According to DFT-LDA, AlN (wurtzite), B content 16.7% and Gd content 16.7% of cation sites (zero stress, one Al$_{32}$B$_8$Gd$_8$N$_{48}$ special quasirandom structure (SQS)) has a stiffened longitudinal acoustic velocity along c of 8.29 km s⁻¹. According to PBEsol ΔSCF on r2SCAN+rVV10 geometries, a C atom (in C12H29HfN3; bonded to 2 H, N and C; one of 5 alike) of the adsorbed product of the step O-Hf(NEt2)3* + H → O-Hf(NEt2)2(NEtCHMe)* + H2 (earlier: Hf(NEt2)4 binds at O-H and loses NEt2 as HNEt2) on α-cristobalite SiO2(101) with 4.9 single silanols per nm² (coverage 0.61 per nm²) (remark: not checked against measurements; the product may have lower forms) has a core-level C 1s binding-energy shift (relative to C bonded to 2 H, N and C in gaseous Hf(NEt2)4) of 0.13 eV. At the DFT-LDA level, the polar o-phase of HfO$_2$ (Pca2_1) with Si substituting 3.12% of the cations and 3.12% of the O sites left vacant without charge compensation (unstressed, a single quasi-random Hf$_{31}$SiO$_{62}$ supercell, uniform P reversal in which polar and spacer layers trade places) (remark: the same calculation in r2SCAN+rVV10 missed its lab check; real films switch at far lower fields) shows an intrinsic coercive field for forward switching, from the steepest slope of the energy path of 19.7 MV/cm and an intrinsic coercive field for backward switching, from the steepest slope of the energy path of 9.7 MV/cm. At the r2SCAN on r2SCAN+rVV10 geometries level, a Ru atom (bonded to 4 O, and to 2 O of the surface) of intact adsorbed RuO4 on hydroxylated (-111) face of monoclinic-phase ZrO$_2$ bearing 4.5 bridging OH groups per square nanometer (θ = 0.75 nm⁻²) (remark: a bond of the surface opens; less sure, as electrons probably drifted into a level that the hole pulls down) shows a Bader atomic charge q(Ru) in the core-hole final state, hole charge counted of 1.71 e and a screening electrons gained by the adsorbate with the core hole (Bader count, which overstates charge transfer) of 0.77.